{"formula": "hexagonal InN", "case": "Br_N center", "xc": "r2SCAN", "Q_Bader(Br), q = +2 [e]": -0.59}